Calculated properties

P21/c Hf₀.₅Zr₀.₅O₂ co-doped with 6.25% Ga on the cation sublattice and 3.12% F on the anion sublattice, unstressed, disorder represented by a single Hf₁₅Zr₁₅Ga₂O₆₂F₂ quasirandom cell / r2SCAN (remark: not checked against measurements) / ⟨ε_∞⟩: 4.60
Pb-doped monoclinic HfO₂ (P21/c) with Pb on 3.12% of cation sites and charge-compensating vacancies on 1.56% of O sites, unstressed, disorder represented by a single Hf₃₁PbO₆₃ quasirandom cell / PBEsol (remark: not checked against measurements) / ⟨ε_∞⟩: 5.05
charge-compensated Er-doped tetragonal ZrO₂ (P42/nmc) with Er on 6.25% of cation sites and vacancies on 1.56% of O sites, in-plane cell vectors of the polar phase's (111) plane scaled by +2% biaxial strain, own orientation of lowest energy, one special quasi-random Zr₃₀Er₂O₆₃ cell / PBEsol (remark: not checked against measurements; the tetragonal cell is distorted, and is tetragonal only on average) / ⟨ε_∞⟩: 5.41
P:Hf₀.₅Zr₀.₅O₂, tetragonal P42/nmc, 12.5% cation-site substitution with 3.12% cation-site vacancies as charge compensation, unstressed, disorder represented by a single Zr₁₄Hf₁₃P₄O₆₄ quasirandom cell / LDA (remark: not checked against measurements; the tetragonal cell is distorted, and is tetragonal only on average) / ⟨ε_∞⟩: 4.96
monoclinic (P21/c) HfO2 with In on 3.12% of the cation sites and Nb on 3.12% of the cation sites, stress-free, one quasi-random Hf30InNbO64 cell / PBEsol (remark: not checked against measurements) / ⟨ε_∞⟩: 5.02
tetragonal (P42/nmc) ZrO2 with La on 12.5% of the cation sites and compensating vacancies on 3.12% of the O sites, with the dopants filling adjacent cation planes in turn, normal to the polar phase's a axis, unstrained Zr₂₈La₄O₆₂ supercell / PBEsol (remark: not checked against measurements; the tetragonal cell is distorted, and is tetragonal only on average; the cell is held, and may deform if free) / ⟨ε_∞⟩: 5.42
HfO₂ in the monoclinic P21/c phase with cation-site fractions of 12.5% Al and 6.25% Ce and a compensating O-site vacancy fraction of 3.12%, unstressed, disorder represented by a single Hf₂₆Al₄Ce₂O₆₂ quasirandom cell / LDA (remark: not checked against measurements) / ⟨ε_∞⟩: 4.97
charge-compensated Er-doped tetragonal Hf₀.₅Zr₀.₅O₂ (P42/nmc) with Er on 6.25% of cation sites and vacancies on 1.56% of O sites, in-plane cell vectors of the polar phase's (111) plane scaled by -2% biaxial strain, own orientation of lowest energy, one special quasi-random Hf₁₅Zr₁₅Er₂O₆₃ cell / r2SCAN (remark: not checked against measurements; the tetragonal cell is distorted, and is tetragonal only on average) / ⟨ε_∞⟩: 4.80
monoclinic (P21/c) HfO2 with Te on 6.25% of the cation sites, stress-free, one quasi-random Hf30Te2O64 cell / r2SCAN (remark: not checked against measurements) / ⟨ε_∞⟩: 4.66
Pca21-phase ZrO₂ doped with 12.5% Al and 6.25% Ge (cation-site basis) and containing 3.12% compensating O vacancies (O-site basis), unstressed, disorder represented by a single Zr₂₆Al₄Ge₂O₆₂ quasirandom cell / r2SCAN+rVV10 (remark: not checked against measurements; the polar phase is strongly distorted) / ⟨ε_∞⟩: 4.71
polar orthorhombic (Pca21) ZrO₂ with Nb on 3.12% of the cation sites and N on 1.56% of the anion sites, unstressed, disorder represented by a single Zr₃₁NbO₆₃N quasirandom cell / LDA (remark: not checked against measurements) / ⟨ε_∞⟩: 5.62
polar orthorhombic (Pca21) HfO₂ with Nb on 12.5% of the cation sites and N on 6.25% of the anion sites, unstressed, disorder represented by a single Hf₂₈Nb₄O₆₀N₄ quasirandom cell / HSE06 (remark: not checked against measurements) / ⟨ε_∞⟩: 4.81
tetragonal polymorph of Hf₀.₂₅Zr₀.₇₅O₂ (P42/nmc), unstressed, disorder represented by a single Zr₂₄Hf₈O₆₄ quasirandom cell / HSE06 (remark: not checked against measurements) / ⟨ε_∞⟩: 4.67
monoclinic (P21/c) Hf0.75Zr0.25O2 with Sc on 6.25% of the cation sites and compensating vacancies on 1.56% of the O sites, stress-free, one quasi-random Hf23Zr7Sc2O63 cell / r2SCAN+rVV10 (remark: not checked against measurements) / ⟨ε_∞⟩: 4.61
polar orthorhombic (Pca21) ZrO2 with In on 12.5% of the cation sites and Nb on 12.5% of the cation sites, stress-free, one quasi-random Zr24In4Nb4O64 cell / LDA (remark: not checked against measurements) / ⟨ε_∞⟩: 5.66
ZrO₂ in the monoclinic P21/c phase with cation-site fractions of 12.5% Gd and 6.25% Ti and a compensating O-site vacancy fraction of 3.12%, unstressed, disorder represented by a single Zr₂₆Gd₄Ti₂O₆₂ quasirandom cell / r2SCAN (remark: not checked against measurements) / ⟨ε_∞⟩: 4.78